According to r2SCAN, the In_{Ga}–Mg_{Ga} pair in wurtzite GaN (space group P6_3mc, #186) (net charge -1 e) has a Bader charge on a single N atom at 3.6 Å from the defect centre of -1.61 e, a Bader charge on a single Ga atom at 3.9 Å from the defect centre of 1.60 e, a Ga Bader charge averaged over 2 atoms located 4.2 Å from the center of the defect of 1.61 e, a Ga Bader charge averaged over 2 atoms located 4.5 Å from the center of the defect of 1.61 e and a Bader charge on a single N atom at 4.6 Å from the defect centre of -1.62 e.